DFT results

[hybrid DFT (HSE06)] Ba2BiSbO6 (R-3, #148): theoretical energy band gap = 2.81 eV